DFT results

Compound, Symmetry, Theory, Remark, Highest zone-center phonon [cm⁻¹]
CuNiYLa, Amm2, PBEsol, without LO-TO splitting, 164
Mo₄WNb₂, Fmm2, PBEsol, without LO-TO splitting, 262